crystal & space group & system & theory & remark & result \\
\hline
trigonal MgZnO$_2$ & P3m1, trigonal & (11$\bar{2}$0) face, 6.6 Å thick & PET-OMat-S (machine-learned potential) & - & surface energy σ 1.12 J/m² \\
orthorhombic GaAl$_5$Sb$_2$As$_4$ & Pmm2, orthorhombic & - & r2SCAN & - & reciprocal of the direction-averaged inverse hole effective mass 0.247 m0; formation energy referenced to the Pmm2 phases of GaAl$_5$As$_6$ and GaAl$_5$Sb$_6$ 18.69 meV/atom \\
Te5Se & C2 & (100) surface, 17.5 Å film & LDA & - & electron affinity (EA) 4.78 eV \\
rhombohedral Ga$_4$AlP$_5$ & R3m, rhombohedral & (11$\bar{2}$0) face, 7.6 Å thick & MACE-MPA-0 (machine-learned potential) & - & surface energy σ 0.74 J/m² \\
Al3GaSe2S2 & - & sheet & PBE+D3(BJ) & doubtful & electron affinity (EA) 3.73 eV \\
2H-ScCuO$_2$ & - & (11$\bar{2}$0) face, 6.5 Å thick & HSE06 & - & ionization potential (IP) 5.09 eV \\
trigonal TiMoSeTe$_3$ & P3m1, trigonal & $\mathrm{Cl_{Te}}$ defect (site 1 of 3), dopant: Cl, 8.33% & rev-vdW-DF2 & - & unit-cell edge length a 3.543 Å; average distance from the dopant site to its 3 nearest neighbors 2.497 Å \\
Pd3In & Pm-3m & (111) surface, 4.5 Å film & r2SCAN & - & density of electronic states g(E) within roughly 0.2 eV on either side of the Fermi level 0.821 states/eV per atom \\